DFT results

According to DFT (r2SCAN), Sr4ZnSn8 (Pmm2) has a resistivity–mean free path product along the worst axis of 171 ×10⁻¹⁶ Ω m².
According to DFT (r2SCAN), Sr2Cu4Zn3Ga (P-4m2) has a resistivity–mean free path product along the worst axis of 24.2 ×10⁻¹⁶ Ω m².
At the DFT (r2SCAN) level, BaIn2Ge2 (Pnma) shows a resistivity–mean free path product along the worst axis of 276 ×10⁻¹⁶ Ω m².
At the DFT (r2SCAN) level, ScV2 (I4/mmm) shows a resistivity–mean free path product along the worst axis of 18.3 ×10⁻¹⁶ Ω m².
At the DFT (r2SCAN) level, Hf3Pd2Al4 (C2/m) shows a resistivity–mean free path product along the worst axis of 23.0 ×10⁻¹⁶ Ω m².
At the DFT (r2SCAN) level, CoRhPd2As2 (P-4m2) shows a resistivity–mean free path product along the worst axis of 43.7 ×10⁻¹⁶ Ω m².
According to DFT (r2SCAN), La8Zn (I4/mmm) has a resistivity–mean free path product along the worst axis of 18.5 ×10⁻¹⁶ Ω m².
According to r2SCAN+rVV10, NiVSe3 (Ama2) has a resistivity–mean free path product along the worst axis of 92.9 ×10⁻¹⁶ Ω m².
At the DFT (r2SCAN) level, HfTiAgAu (P4mm) shows a resistivity–mean free path product along the worst axis of 25.9 ×10⁻¹⁶ Ω m².
At the DFT (r2SCAN) level, BaNiZnGa2 (P4/mmm) shows a resistivity–mean free path product along the worst axis of 33.9 ×10⁻¹⁶ Ω m².
According to DFT (r2SCAN), Ca3Co4Ga2 (C2/m) has a resistivity–mean free path product along the worst axis of 79.2 ×10⁻¹⁶ Ω m² and a current spin polarization of 84 %.
According to DFT (r2SCAN), ThMn12-type ZrFe12 has a resistivity–mean free path product along the worst axis of 17.4 ×10⁻¹⁶ Ω m² and a current spin polarization of 65 %.